When SnTa2 in I4/mmm is calculated with DFT-r2SCAN, the lowest zone-centre optic mode frequency (negative when imaginary) is 154.1 1/cm.